r2SCAN+U gives triclinic Bi₂V₃P₆O₂₄ (No. 1) a shortest P–O distance of 1.49 Å, a shortest V–O distance of 1.76 Å and a shortest Bi–O distance of 2.12 Å. r2SCAN gives tetragonal AuCo₂Y₃ (No. 123) a shortest Y–Co distance of 2.92 Å and a shortest Y–Au distance of 3.09 Å. r2SCAN predicts that orthorhombic Ga₂Zr (No. 65) has a closest Ga–Ga contact distance of 2.71 Å and a shortest Zr–Ga distance of 2.77 Å. r2SCAN gives tetragonal Zn₃Pt₄MgCa₂ (No. 115) a shortest Pt–Zn distance of 2.46 Å, a shortest Mg–Pt distance of 2.60 Å and a shortest Ca–Zn distance of 3.14 Å. r2SCAN predicts that orthorhombic In₆La₅Sr (No. 71) has a shortest La–In distance of 3.39 Å and a shortest Sr–In distance of 3.48 Å. r2SCAN+rVV10 gives rhombohedral GdLiNa₂Br₆ (No. 146) a shortest Li–Br distance of 2.69 Å, a shortest Gd–Br distance of 2.80 Å and a shortest Na–Br distance of 2.87 Å. r2SCAN+U predicts that Na3Ni2CoO6 (C2/m) has a shortest Co–O distance of 1.89 Å, a shortest Ni–O distance of 2.00 Å and a shortest Na–O distance of 2.29 Å. r2SCAN+rVV10 gives monoclinic Ac₂PmK₃S₆ (No. 12) a shortest Pm–S distance of 2.85 Å, a shortest Ac–S distance of 2.97 Å and a shortest K–S distance of 3.19 Å. r2SCAN gives monoclinic Na₂Cm(CO₃)(PO₄) (No. 11) a shortest C–O distance of 1.25 Å, a shortest P–O distance of 1.53 Å, a shortest Na–O distance of 2.27 Å and a minimum Cm–O interatomic distance of 2.33 Å. r2SCAN predicts that tetragonal GaAu₂AgSr (No. 119) has a shortest Ag–Au distance of 2.73 Å, a shortest Au–Ga distance of 2.73 Å and a shortest Sr–Au distance of 3.31 Å. r2SCAN predicts that Ce4Rh4Si3 (C2/c) has a shortest Rh–Si distance of 2.42 Å and a shortest Ce–Rh distance of 2.79 Å. r2SCAN predicts that orthorhombic Al₈Cu₃La₃ (No. 71) has a shortest Cu–Al distance of 2.47 Å and a shortest La–Al distance of 3.21 Å. r2SCAN gives cubic Co₂Cr₃N (No. 213) a shortest Cr–N distance of 1.99 Å and a closest Co–Co contact distance of 2.35 Å. r2SCAN gives orthorhombic Zn₂Cu₂Ti (No. 71) a shortest Cu–Zn distance of 2.45 Å and a closest Ti–Ti contact distance of 2.74 Å. r2SCAN predicts that tetragonal Ga₃Pt₄MnY₂ (No. 115) has a shortest Pt–Ga distance of 2.45 Å, a shortest Mn–Pt distance of 2.59 Å and a shortest Y–Pt distance of 3.11 Å. r2SCAN gives Sr3Al4Ge2 (P-62m) a shortest Al–Ge distance of 2.87 Å, a closest Al–Al contact distance of 2.90 Å and a shortest Sr–Al distance of 3.11 Å. r2SCAN gives orthorhombic Cu₆La₃Ba₃O₁₄ (No. 42) a shortest Cu–O distance of 1.84 Å, a shortest La–O distance of 2.47 Å and a shortest Ba–O distance of 2.76 Å. r2SCAN predicts that orthorhombic ZnIrBa₂ (No. 38) has a shortest Ir–Zn distance of 2.51 Å, a shortest Ba–Ir distance of 3.17 Å and a shortest Ba–Zn distance of 3.24 Å. r2SCAN+rVV10 gives trigonal NaRbAsH (No. 156) a shortest As–H distance of 1.54 Å, a shortest Na–As distance of 2.96 Å and a shortest Rb–H distance of 3.06 Å. r2SCAN+rVV10 predicts that RaZnS2 (Cmcm) has a shortest Zn–S distance of 2.34 Å and a shortest Ra–S distance of 3.24 Å. r2SCAN predicts that monoclinic Ag₂SrSiF₈ (No. 10) has a shortest Si–F distance of 1.67 Å, a shortest Ag–F distance of 2.36 Å and a shortest Sr–F distance of 2.44 Å. r2SCAN gives orthorhombic NpLaF₆ (No. 44) a shortest La–F distance of 2.35 Å and a shortest Np–F distance of 2.39 Å. r2SCAN gives orthorhombic CoY₃Ge₂ (No. 62) a shortest Co–Ge distance of 2.46 Å and a shortest Y–Co distance of 2.80 Å. r2SCAN+rVV10 gives triclinic Bi₅O₇F (No. 2) a shortest Bi–O distance of 2.09 Å and a shortest Bi–F distance of 2.52 Å. r2SCAN+U predicts that orthorhombic Mn₂CuO₄ (No. 74) has a shortest Mn–O distance of 1.94 Å and a shortest Cu–O distance of 1.98 Å. r2SCAN gives tetragonal Au₂PdSc₃ (No. 123) a shortest Sc–Pd distance of 2.87 Å and a shortest Sc–Au distance of 2.91 Å. r2SCAN gives HfNb2Fe (Cmcm) a shortest Nb–Fe distance of 2.46 Å and a shortest Hf–Fe distance of 2.64 Å. r2SCAN predicts that Sc2Ta4Al3C3 (C2/c) has a shortest Ta–C distance of 2.14 Å, a shortest Sc–C distance of 2.32 Å and a closest Al–Al contact distance of 2.76 Å. r2SCAN predicts that hexagonal Al₆ScY₂ (No. 191) has a closest Al–Al contact distance of 2.58 Å, a shortest Sc–Al distance of 3.09 Å and a shortest Y–Al distance of 3.13 Å. r2SCAN predicts that tetragonal IrNdSi₃ (No. 107) has a shortest Ir–Si distance of 2.36 Å and a shortest Nd–Si distance of 3.12 Å. r2SCAN predicts that tetragonal Cu₄GeP₈ (No. 88) has a closest P–P contact distance of 2.18 Å, a shortest Cu–P distance of 2.27 Å and a shortest Ge–P distance of 2.32 Å. r2SCAN+rVV10 predicts that rhombohedral ErTlSe₂ (No. 166) has a shortest Er–Se distance of 2.84 Å and a shortest Tl–Se distance of 3.28 Å.